Computed values

formula, symmetry, theory, remark, result, measured
rubidium iron selenide (RbFeSe2), "C2/c, #15", hybrid DFT (HSE06), -, ε∞ 5.11; optical refractive index 2.26; Δn 0.514; electronic zero-frequency reflectivity R(0) 0.149; electronic polarizability 16.0 Å³ per formula unit, -
AgGaSeS, "Cc, #9", hybrid DFT (HSE06), -, ε∞ 6.35; optical refractive index 2.52; Δn 0.074; electronic zero-frequency reflectivity R(0) 0.186; electronic polarizability 14.1 Å³ per formula unit, -
vacancy-ordered double perovskite cesium hexaiodoplatinate(IV), -, hybrid DFT (HSE06), -, ε∞ 4.78; optical refractive index 2.19; Δn 0.000; electronic zero-frequency reflectivity R(0) 0.139; electronic polarizability 48.4 Å³ per formula unit, -
cadmium zinc selenide (CdZnSe2), "Pmn2_1, #31", hybrid DFT (HSE06), -, ε∞ 6.01; optical refractive index 2.45; Δn 0.028; electronic zero-frequency reflectivity R(0) 0.177; electronic polarizability 15.1 Å³ per formula unit, -
strontium silver gallium fluoride (SrAgGaF6), "P-31c, #163", DFT (r2SCAN), has imaginary modes, ε∞ 2.34; optical refractive index 1.53; Δn 0.040; electronic zero-frequency reflectivity R(0) 0.044; electronic polarizability 9.65 Å³ per formula unit; highest LO frequency of the IR-active modes 540 1/cm, -
palladium gallium fluoride (PdGaF6), "P-1, #2", r2SCAN and HSE06, -, ε∞ 2.84; ionic dielectric constant ε_ion 3.39; optical refractive index 1.69; Δn 0.065; electronic zero-frequency reflectivity R(0) 0.065; electronic polarizability 8.75 Å³ per formula unit, -
Lu2CCl2, R-3m, r2SCAN and r2SCAN+rVV10, -, ε∞ 6.49; ionic dielectric constant ε_ion 14.5; optical refractive index 2.55; Δn 0.777; electronic zero-frequency reflectivity R(0) 0.190; electronic polarizability 15.5 Å³ per formula unit, -
elemental phosphorus (P), "Pm, #6", hybrid DFT (HSE06), -, ε∞ 7.18; optical refractive index 2.68; Δn 1.131; electronic zero-frequency reflectivity R(0) 0.208; electronic polarizability 3.97 Å³ per formula unit, "P (black phosphorus, Cmce): size of the birefringence 0.245 (at 520 nm); P (white (yellow), I-43m): refractive index 2.144"
Ag5O2(PO4)2, P-1, PBEsol+U, has imaginary modes, ε∞ 12.3; optical refractive index 3.51; Δn 2.463; electronic zero-frequency reflectivity R(0) 0.310; electronic polarizability 43.9 Å³ per formula unit; highest LO frequency of the IR-active modes 1023 1/cm, -
strontium orthoplumbate (Sr2PbO4), "Pbam, #55", hybrid DFT (HSE06), -, ε∞ 3.99; optical refractive index 2.00; Δn 0.125; electronic zero-frequency reflectivity R(0) 0.111; electronic polarizability 13.1 Å³ per formula unit, -
barium zirconium fluoride (Ba3ZrF10), "Cmcm, #63", DFT (r2SCAN), -, ε∞ 2.45; ionic dielectric constant ε_ion 8.38; optical refractive index 1.57; Δn 0.029; electronic zero-frequency reflectivity R(0) 0.049; electronic polarizability 17.3 Å³ per formula unit, -
rubidium gadolinium telluride (RbGdTe4), "P4/nbm, #125", r2SCAN+rVV10 and PBEsol, -, ε∞ 11.4; ionic dielectric constant ε_ion 2.85; optical refractive index 3.38; Δn 1.587; electronic zero-frequency reflectivity R(0) 0.295; electronic polarizability 39.3 Å³ per formula unit, -